DFT results

* gas-phase reaction CoCp2 + Si(NH2)4 → Co(NH2)Cp + Si(NH2)3(cyclo[CHCHCHCHCH]), second reactant: a molecular model of an amino group; surface modeled: silicon nitride: ωB97X-D3(BJ) (remark: another of the model's groups binds in the highest saddle, which may lie too low) transition-state entropy at 298 K and 1 bar (relative to the separated reactants, doublet path) -187.5 J/(mol K), zero-point contribution to the transition-state enthalpy (relative to the separated reactants, doublet path) 13.6 kJ/mol
* gas-phase metathesis CpNi(C₃H₅) + BCl3 → CpNiCl + BCl2CH2CHCH2: ωB97X-D3(BJ) (remark: spin-contaminated) S(TS) − ΣS(isolated starting reactants) at 298 K and 1 bar for step 1 of 2 on the singlet path -177.0 J/(mol K), zero-point energy contribution to the transition-state enthalpy relative to the separated reactants (singlet pathway, step 1 of 2) 1.2 kJ mol⁻¹
* oxygen-transfer redox reaction RhH(PF3)3(g) + N2O(g) → RhH(O)(PF3)3(g) + N2(g): ωB97X-D3(BJ) transition-state entropy at 298 K and 1 bar relative to the separated reactants, triplet path, step 2 of 2 -129.8 J/(mol K), zero-point part of the transition-state enthalpy, triplet route, step 2 of 2, relative to infinitely separated reactants -6.6 kJ mol⁻¹